According to RPBE//rev-vdW-DF2, Si2Cl6 on the Si-terminated CoSi2(111) surface with a precoverage of 3.4 Cp per nm² (1.49 nm² cell) (remark: the same calculation in rev-vdW-DF2 missed its lab check on clean surfaces; the search may have missed a lower arrangement of the layer) has a surface binding energy of the adsorbate, Eb (negative if bound) of 0.58 eV.

At the optB88-vdW//rev-vdW-DF2 level, Al(acac)(CH3)2 adsorbed on Cu(111) (acac: acetylacetonate) (remark: the same calculation in rev-vdW-DF2 missed its lab check) shows a surface binding energy of the adsorbate, Eb (negative if bound) of -0.90 eV and a formation energy relative to Al(s), CH4(g), H2O(g) and H2(g) of 3.41 eV.

According to r2SCAN+rVV10//rev-vdW-DF2, adsorbed CH3 on RhAl(110) (mixed Al/Rh termination, C precoverage 8.9 nm⁻²) (1.01 nm² cell) (remark: the same calculation in rev-vdW-DF2 missed its lab check on clean surfaces; the surface itself rearranges; the layer rearranges into a lower form than its reference; the layer has a lower arrangement that the search missed; may include a further rebuilding of the surface; the layer is metastable) has a surface binding energy of the adsorbate, Eb (negative if bound) of -2.72 eV.

According to rev-vdW-DF2//r2SCAN+rVV10, HNMe2 adsorbed on bare Si(111), with adatoms and rest atoms (2×2) (coverage 0.65 per nm², intact) (remark: the same calculation in r2SCAN+rVV10 missed its lab check) has an adsorption energy, negative when adsorption is favourable of -1.18 eV.

At the r2SCAN+rVV10//rev-vdW-DF2 level, SiH2Cl2 adsorbed on Ru/Si-terminated CsCl-type RuSi(110) precovered with 12.3 O per nm² (0.97 nm² cell) (remark: the same calculation in rev-vdW-DF2 missed its lab check on clean surfaces; the surface itself rearranges; it may split as it lands; the layer has a lower arrangement that the search missed; the search may have missed a lower arrangement of the layer; may include a further rebuilding of the surface) shows a surface binding energy of the adsorbate, Eb (negative if bound) of -0.47 eV.

At the HSE06-D3//r2SCAN+rVV10 level, SiMe3(NMe2) adsorbed on Ge(100)-(2×1), with one SH and one H on each dimer, and every SH on the same side of the row (coverage 0.78 per nm², intact) (remark: not checked against measurements; at best metastable, as a reacted form is lower in r2SCAN+rVV10) shows an adsorption energy, negative when adsorption is favourable of -0.60 eV.

According to r2SCAN+rVV10//rev-vdW-DF2, Ni(EtCp)2 adsorbed on Ni/Si-terminated NiSi(010) (axes b < a < c) (remark: the same calculation in rev-vdW-DF2 missed its lab check) has a surface binding energy of the adsorbate, Eb (negative if bound) of -2.37 eV and a formation energy E_f with respect to solid nickel and gaseous CH4 and H2 of 14.26 eV.

According to RPBE//rev-vdW-DF2, RuCl4 on Ru(0001) with 11.8 preadsorbed H atoms per nm² (1.02 nm² cell) (remark: the same calculation in rev-vdW-DF2 missed its lab check on clean surfaces) has a surface binding energy of the adsorbate, Eb (negative if bound) of -1.63 eV.

According to r2SCAN+rVV10, HNMe2 adsorbed on α-quartz SiO2(0001) with 9.7 F per nm² (coverage 0.70 per nm², intact) (remark: not checked against measurements) has an adsorption energy, negative when adsorption is favourable of -0.94 eV.

According to HSE06-D3//r2SCAN+rVV10, EtSH adsorbed on fluorinated hexagonal La2O3(0001), with 15.0 F per nm² (coverage 0.83 per nm², intact) (remark: not checked against measurements; one of several forms of this termination; the surface is metastable, as it has a lower form) has an adsorption energy, negative when adsorption is favourable of -0.80 eV.

At the rev-vdW-DF2//r2SCAN+rVV10 level, TaCl5 on the pristine bixbyite In2O3 (111) surface (coverage 0.56 per nm², intact) (remark: not checked against measurements; partly dissociated, with a bond stretched by over 18%; at best metastable, as a reacted form is lower in r2SCAN+rVV10) shows an adsorption energy, negative when adsorption is favourable of -2.52 eV.

At the RPBE//rev-vdW-DF2 level, Rh(acac)(CO)2 adsorbed on Rh(111) precovered with 5.1 C2H5 per nm² (1.57 nm² cell, acac: acetylacetonate) (remark: the same calculation in rev-vdW-DF2 missed its lab check on clean surfaces) shows a surface binding energy of the adsorbate, Eb (negative if bound) of 1.46 eV and a weakening of adsorption relative to the clean surface (positive if weaker) of 2.14 eV.